Calculated properties

At the PBEsol on rescaled r2SCAN geometries level, the bound Br–vacancy pair, with the vacancy on the Al site, in tetragonal TiAl$_3$ [I4/mmm] (the lowest of the inequivalent Al sites, Br next to 4 Ti and 8 Al, including the vacancy's formation, Br taken from HBr with release of H2, removed Al referred to the pure element) (remark: not checked against measurements) shows a solution energy E$_{sol}$ excluding zero-point energy of 1.98 eV and a dissolution energy with r2SCAN zero-point correction of 1.98 eV.

According to RPBE on rescaled r2SCAN geometries, the bound Br–vacancy pair, with the vacancy on the N site, in orthorhombic MoN [Pnma] (Br next to 6 Mo and 8 N, including the vacancy's formation, Br taken from Br2 gas, removed N referred to the pure element) (remark: not checked against measurements; the defect's cell may have distorted, which slightly raises its energy) has a solution energy E$_{sol}$ excluding zero-point energy of 5.88 eV and a dissolution energy with r2SCAN zero-point correction of 5.93 eV.

At the DD-PBE0 on r2SCAN geometries level, interstitial Ir in amorphous GeS$_2$ (charge +3, Fermi level at mid-gap, mean over cells' lowest sites) (remark: not checked against measurements; a learned potential made the glass; the guest binds to a flaw of the glass in some cells) shows a solution energy relative to a free iridium atom of -3.48 eV.

At the PBEsol on r2SCAN geometries level, interstitial In in amorphous Ru$_{50}$Zr$_{50}$ (relaxed from the largest voids, mean over sites) (remark: not checked against measurements; a learned potential made the glass) shows a solution energy referenced to bulk In of -0.04 eV.

At the r2SCAN+rVV10 on r2SCAN geometries level, interstitial Ti in amorphous Si$_4$O$_5$N$_2$ (charge +3, Fermi level at mid-gap, mean over cells' lowest sites) (remark: not checked against measurements; a learned potential made the glass) shows a solution energy referenced to bulk Ti of 3.43 eV and a solution energy relative to a free titanium atom of -1.45 eV.

At the r2SCAN meta-GGA level, Si on Al's site in Ni2Al3 [P-3m1] (the lowest of the inequivalent sites) (remark: not checked against measurements) shows a defect formation energy of dissolved Si, chemical potentials fixed by bulk Si and bulk Al of 0.08 eV.

At the RPBE on r2SCAN geometries level, a $\mathrm{Na_{Al}}$ center in cubic RhAl [Pm$\bar{3}$m] (rich limits set by the pure elements or spontaneous vacancies, ignoring other compounds) (remark: not checked against measurements) shows a defect formation energy of dissolved Na, Rh-rich chemical potentials, bulk Na reference of 0.44 eV and a defect formation energy of dissolved Na, Al-rich chemical potentials, bulk Na reference of 2.03 eV.

According to optB86b-vdW on r2SCAN geometries, a $\mathrm{Ca_{Ta}}$ center in hexagonal TaN [P$\bar{6}$2m] (the lowest of the inequivalent sites) (remark: not checked against measurements; may not be converged with the cell's size) has a defect formation energy of dissolved Ca, chemical potentials fixed by bulk Ca and bulk Ta of 0.36 eV.

According to DD-PBE0 on r2SCAN geometries, an extra La atom in amorphous ZrSiO4 (charge +3, Fermi level at mid-gap, mean over cells' lowest sites) (remark: not checked against measurements; a learned potential made the glass) has a solution energy relative to a free lanthanum atom of -10.32 eV.

At the r2SCAN meta-GGA level, interstitial Rh in amorphous Sc$_2$O$_3$ (charge -1, Fermi level at mid-gap, mean over cells' lowest sites) (remark: not checked against measurements; a learned potential made the glass; the glass settled further in some cells) shows a solution energy referenced to bulk Rh of 3.09 eV and a solution energy relative to a free rhodium atom of -2.31 eV.

According to optB86b-vdW on r2SCAN geometries, interstitial Ti in HfC [Fm-3m] (remark: not checked against measurements) has a solution energy of Ti relative to bulk Ti of 7.15 eV.

At the r2SCAN on rescaled RPBE geometries level, one boron atom captured by a single vacancy in cubic Fe [Im$\bar{3}$m] (ferromagnetic, B next to 14 Fe, including the vacancy's formation, B taken from B2H6 with release of H2) (remark: not checked against measurements; this functional tends to overestimate metals' moments) shows a solution energy E$_{sol}$ excluding zero-point energy of 0.86 eV and a solution energy including RPBE zero-point energy of 0.45 eV.

According to r2SCAN+rVV10, one Ar atom in MgSiO$_3$ in the amorphous state (at one cell's lowest site, centred 2.3 Å from the nearest atom of the undisturbed glass, closest contact Ar to O 2.86 Å) (remark: not checked against measurements; a learned potential made the glass; bonds of the glass change) has an insertion energy (from the gas phase, negative when bound) of 0.18 eV and a ΔZPE of dissolution of 0.02 eV.

According to r2SCAN meta-GGA, interstitial K in amorphous Ru$_{46}$W$_{28}$N$_{26}$ (relaxed from the largest voids, mean over sites) (remark: not checked against measurements; a learned potential made the glass) has a solution energy referenced to bulk K of 1.20 eV.

According to PBEsol on r2SCAN geometries, an added Zn atom in borophosphosilicate glass, 3 B + 2 P per 14 Si (charge 0, mean over cells' lowest sites) (remark: not checked against measurements; the glass is a bond-switching model) has a solution energy referenced to bulk Zn of 1.13 eV and a solution energy relative to a free zinc atom of -0.46 eV.

According to r2SCAN+rVV10 on r2SCAN geometries, interstitial Co in amorphous HfAl$_2$O$_5$ (charge +3, Fermi level at mid-gap, mean over cells' lowest sites) (remark: not checked against measurements; a learned potential made the glass) has a solution energy referenced to bulk Co of 1.95 eV and a solution energy relative to a free cobalt atom of -2.94 eV.

At the r2SCAN+rVV10 on rescaled r2SCAN geometries level, the bound Ar–vacancy pair, with the vacancy on the O site, in tetragonal RuO$_2$ [P4$_2$/mnm] (Ar next to 3 Ru and 9 O, including the vacancy's formation, Ar taken from Ar gas, removed O referred to the pure element) (remark: not checked against measurements; run without spin, though r2SCAN would give the crystal moments) shows a solution energy E$_{sol}$ excluding zero-point energy of 7.01 eV and a dissolution energy with r2SCAN zero-point correction of 7.06 eV.

At the r2SCAN meta-GGA level, a $\mathrm{Be_{Si}}$ center in tetragonal MoSi$_2$ [I4/mmm] (rich limits set by the pure elements or spontaneous vacancies, ignoring other compounds) (remark: not checked against measurements; may not be converged with the cell's size) shows a defect formation energy of dissolved Be, Mo-rich chemical potentials, bulk Be reference of -0.24 eV and a defect formation energy of dissolved Be, Si-rich chemical potentials, bulk Be reference of 0.47 eV.

According to RPBE on r2SCAN geometries, Re on Si's site in Mo3Si [Pm-3n] (rich limits set by the pure elements or spontaneous vacancies, ignoring other compounds) (remark: not checked against measurements) has a defect formation energy of dissolved Re, Mo-rich chemical potentials, bulk Re reference of 0.63 eV and a defect formation energy of dissolved Re, Si-rich chemical potentials, bulk Re reference of 1.85 eV.

At the PBEsol on r2SCAN geometries level, a $\mathrm{Au_{Ir}}$ center in tetragonal IrO$_2$ [P4$_2$/mnm] (remark: not checked against measurements) shows a defect formation energy of dissolved Au, chemical potentials fixed by bulk Au and bulk Ir of 3.32 eV.

According to PBEsol on r2SCAN geometries, interstitial La in amorphous Hf$_{41}$Si$_{11}$N$_{48}$ (relaxed from the largest voids, mean over sites) (remark: not checked against measurements; a learned potential made the glass) has a solution energy referenced to bulk La of -0.75 eV.

At the r2SCAN+rVV10 level, one H2 molecule in Zr$_2$Al$_2$O$_7$ in the amorphous state (at one cell's lowest site, centred 2.08 Å from the nearest atom of the undisturbed glass, closest contact H to O 1.94 Å) (remark: not checked against measurements; a learned potential made the glass; for the intact gas, which may also react with the glass) shows an insertion energy (from the gas phase, negative when bound) of 0.36 eV and a ΔZPE of dissolution of 0.20 eV.

At the r2SCAN meta-GGA level, a $\mathrm{Ir_{Ru}}$ center in cubic RuTi [Pm$\bar{3}$m] (remark: not checked against measurements) shows a defect formation energy of dissolved Ir, chemical potentials fixed by bulk Ir and bulk Ru of -0.44 eV.

At the optB86b-vdW on r2SCAN geometries level, interstitial Sn in TiSi [Pnma] (remark: not checked against measurements; it pushes an atom of Si off its site) shows a solution energy of Sn relative to bulk Sn of 5.57 eV.

At the RPBE on r2SCAN geometries level, a $\mathrm{Pt_{Si}}$ center in cubic RuSi [Pm$\bar{3}$m] (remark: not checked against measurements) shows a defect formation energy of dissolved Pt, chemical potentials fixed by bulk Pt and bulk Si of 2.18 eV.

At the DD-PBE0 on r2SCAN geometries level, an extra Zn atom in amorphous ZrSiO4 (charge +1, Fermi level at mid-gap, mean over cells' lowest sites) (remark: not checked against measurements; a learned potential made the glass; charge or spin leaves the guest in some cells) shows a solution energy relative to a free zinc atom of -0.85 eV.

At the PBEsol on rescaled r2SCAN geometries level, the bound F–vacancy pair, with the vacancy on the Ta site, in hexagonal TaB$_2$ [P6/mmm] (F next to 1 B, host B displaced off the lattice sites, including the vacancy's formation, F taken from F2 gas, removed Ta referred to the pure element) (remark: not checked against measurements; the real crystal is probably full of vacancies, unlike this ideal one) shows a solution energy E$_{sol}$ excluding zero-point energy of 0.33 eV and a dissolution energy with r2SCAN zero-point correction of 0.39 eV.

According to HSE06 on r2SCAN geometries, interstitial Sn in amorphous La$_2$O$_3$ (charge +2, Fermi level at mid-gap, mean over cells' lowest sites) (remark: not checked against measurements; a learned potential made the glass; the glass settled further in some cells; this method may prefer other sites) has a solution energy relative to a free tin atom of -3.89 eV.

According to DD-PBE0 on r2SCAN geometries, interstitial Al in amorphous Ge$_2$As$_3$Se$_5$ (charge +3, Fermi level at mid-gap, mean over cells' lowest sites) (remark: not checked against measurements; a learned potential made the glass; the guest binds to a flaw of the glass in some cells) has a solution energy relative to a free aluminum atom of -2.84 eV.

At the PBEsol on rescaled r2SCAN geometries level, the bound He–vacancy pair, with the vacancy on the W site, in cubic WN [Pm$\bar{3}$m] (He next to 4 N, including the vacancy's formation, He taken from He gas, removed W referred to the pure element) (remark: not checked against measurements) shows a solution energy E$_{sol}$ excluding zero-point energy of 5.74 eV and a dissolution energy with r2SCAN zero-point correction of 5.85 eV.

At the PBEsol on r2SCAN geometries level, a $\mathrm{Fe_{Zr}}$ center in cubic ZrN [Fm$\bar{3}$m] (rich limits set by the pure elements or spontaneous vacancies, ignoring other compounds) (remark: not checked against measurements) shows a defect formation energy of dissolved Fe, Zr-rich chemical potentials, bulk Fe reference of 3.67 eV and a defect formation energy of dissolved Fe, N-rich chemical potentials, bulk Fe reference of 0.70 eV.

According to PBEsol on r2SCAN geometries, a $\mathrm{W_{Al}}$ center in cubic ScAl [Pm$\bar{3}$m] (remark: not checked against measurements) has a defect formation energy of dissolved W, chemical potentials fixed by bulk W and bulk Al of 0.64 eV.